{"formula": "ordered In0.5Ga0.5Se", "sg": "P-3m1", "case": "substitutional zinc impurity at the gallium site, biaxial ε∥ = -1.2% on (0001), doping level 1/8", "xc": "PBE+D3(BJ)", "remark": "doubtful: the moment doesn't fit the electron count, so bands are partly filled on this k-mesh", "cell spin magnetic moment [μ_B]": 0.555, "largest atomic spin magnetic moment [μ_B]": 0.021}
{"formula": "Mg5ZnO6", "sg": "C2/m", "case": "neutral magnesium vacancy (site 1 of 3), simulation box of 24 atoms", "xc": "DFT-r2SCAN", "cell spin magnetic moment [μ_B]": 2, "largest atomic spin magnetic moment [μ_B]": 0.264}
{"formula": "KAuS", "sg": "Cmcm", "case": "substitutional bismuth impurity at the sulfur site, 1 out of 8", "xc": "optB86b-vdW", "cell spin magnetic moment [μ_B]": 0.999, "largest atomic spin magnetic moment [μ_B]": 0.413}
{"formula": "SrMn2As2", "sg": "P-3m1", "case": "neutral arsenic vacancy, biaxially strained by -1.6% in the (0001) plane (ordered-cell indices), supercell of 30 atoms", "xc": "DFT (LDA)", "cell spin magnetic moment [μ_B]": 0.063, "largest atomic spin magnetic moment [μ_B]": 3.579}
{"formula": "Zr2PdNiSn2", "sg": "R3m", "case": "neutral palladium on the zirconium site (10-fold site), simulation box of 24 atoms", "xc": "DFT (LDA)", "cell spin magnetic moment [μ_B]": 0.004, "largest atomic spin magnetic moment [μ_B]": 0.001}
{"formula": "ordered Ga0.5Al0.5N", "sg": "R3m", "case": "substitutional tin impurity at the gallium site (site 2 of 4), x_Sn = 8.33%", "xc": "DFT-PBEsol", "remark": "doubtful", "cell spin magnetic moment [μ_B]": 0.277, "largest atomic spin magnetic moment [μ_B]": 0.029}
{"formula": "Co2Cu3", "sg": "R-3m", "case": "Ni substituting for Co, 25% Ni", "xc": "DFT-PBE", "remark": "doubtful", "cell spin magnetic moment [μ_B]": 4.943}
{"formula": "ordered MoS0.5Te1.5", "sg": "P3m1", "case": "neutral hydrogen in an interstitial position, simulation box of 24 atoms", "xc": "DFT (LDA)", "remark": "doubtful", "cell spin magnetic moment [μ_B]": 0.000, "largest atomic spin magnetic moment [μ_B]": 0.000}
{"formula": "Al6P5N", "sg": "P31m", "case": "neutral phosphorus vacancy (site 2 of 2), simulation box of 36 atoms", "xc": "DFT (LDA)", "remark": "doubtful", "cell spin magnetic moment [μ_B]": 0.250, "largest atomic spin magnetic moment [μ_B]": 0.008}
{"formula": "3C-AlN", "case": "neutral hydrogen in an interstitial position, simulation box of 54 atoms", "xc": "PBE+D3(BJ)", "remark": "doubtful", "cell spin magnetic moment [μ_B]": 0.000, "largest atomic spin magnetic moment [μ_B]": 0.000}
{"formula": "ordered Mg0.5Zn0.5O", "sg": "P3m1", "case": "neutral magnesium vacancy (site 1 of 3), simulation box of 48 atoms", "xc": "r2SCAN+rVV10", "remark": "doubtful: the moment doesn't fit the electron count, so bands are partly filled on this k-mesh", "cell spin magnetic moment [μ_B]": 1.797, "largest atomic spin magnetic moment [μ_B]": 0.271}
{"formula": "WVO4", "sg": "P-6m2", "case": "substitutional arsenic impurity at the oxygen site (next to 3 W), 1 out of 16", "xc": "HSEsol", "cell spin magnetic moment [μ_B]": 3.874, "largest atomic spin magnetic moment [μ_B]": 0.895}
{"formula": "C", "case": "B substituting for C in a sheet, 12.5% B", "xc": "DFT-PBEsol", "remark": "doubtful", "cell spin magnetic moment [μ_B]": 0.111, "largest atomic spin magnetic moment [μ_B]": 0.024}
{"formula": "Li4SiO4", "sg": "P-1", "case": "substitutional nitrogen impurity at the oxygen site (site 2 of 4), 1 out of 16", "xc": "PBEsol+D3(BJ)", "cell spin magnetic moment [μ_B]": 1, "largest atomic spin magnetic moment [μ_B]": 0.651}
{"formula": "InGaSeTe", "sg": "P-6m2", "case": "substitutional bismuth impurity at the selenium site, x_Bi = 25%", "xc": "PBE+D3", "remark": "doubtful", "cell spin magnetic moment [μ_B]": 0.187, "largest atomic spin magnetic moment [μ_B]": 0.159}
{"formula": "MoCoSi", "sg": "F-43m", "case": "substitutional aluminum impurity at the silicon site, x_Al = 12.5%", "xc": "WC", "cell spin magnetic moment [μ_B]": 4.011, "largest atomic spin magnetic moment [μ_B]": 0.411}
{"formula": "Ca2AuAs", "sg": "Immm", "case": "neutral arsenic vacancy, biaxially strained by -3% in the (110) plane (ordered-cell indices), supercell of 32 atoms", "xc": "DFT (LDA)", "remark": "doubtful: a missing or small moment may come from starting with too little spin, or none", "cell spin magnetic moment [μ_B]": 0.000, "largest atomic spin magnetic moment [μ_B]": 0.000}
{"formula": "InGaAl2N4", "sg": "Pmm2", "case": "neutral Ga vacancy, 32-atom cell", "xc": "PBE+D3", "cell spin magnetic moment [μ_B]": 3, "largest atomic spin magnetic moment [μ_B]": 0.655}
{"formula": "WMoS3Se", "sg": "P3m1", "case": "Sb substituting for Mo, 1 in 4", "xc": "HSEsol", "remark": "doubtful", "cell spin magnetic moment [μ_B]": 1}
{"formula": "Ge2As2Te5", "sg": "P-3m1", "case": "neutral tellurium vacancy (next to 3 As), simulation box of 36 atoms", "xc": "PBE0", "remark": "doubtful", "cell spin magnetic moment [μ_B]": 2}
{"formula": "Tl2O", "case": "substitutional nitrogen impurity at the oxygen site in a sheet, x_N = 25%", "xc": "DFT (LDA)", "remark": "doubtful: the moment doesn't fit the electron count, so bands are partly filled on this k-mesh", "cell spin magnetic moment [μ_B]": 0.600, "largest atomic spin magnetic moment [μ_B]": 0.373}
{"formula": "K2MnS2", "sg": "Ibam", "case": "substitutional arsenic impurity at the sulfur site, x_As = 25%", "xc": "r2SCAN+rVV10", "remark": "not the ground state", "cell spin magnetic moment [μ_B]": 9, "largest atomic spin magnetic moment [μ_B]": 4.213}
{"formula": "GaSe", "case": "neutral gallium vacancy in a sheet, simulation box of 64 atoms", "xc": "DFT (LDA)", "cell spin magnetic moment [μ_B]": 0.990, "largest atomic spin magnetic moment [μ_B]": 0.232}
{"formula": "Li4Nb3Mn3Te2O16", "sg": "Cm", "case": "neutral Mn-on-Li antisite (site 4 of 4), 28-atom cell", "xc": "DFT-PBE", "remark": "not the ground state", "cell spin magnetic moment [μ_B]": 19.98, "largest atomic spin magnetic moment [μ_B]": 3.998}